[DFT (r2SCAN)] In₃IrSr (#62): magnitude of e²qQ/h at the Ir site = 69.1 MHz, highest pure quadrupole resonance frequency of iridium = 39.7 MHz
[DD-RSH-CAM] TiCu₂Se₃ (#12), Hᵢ center: (+/0) defect level above the top of the valence band = 0.46 eV, (+/0) defect level below the bottom of the conduction band = 0.48 eV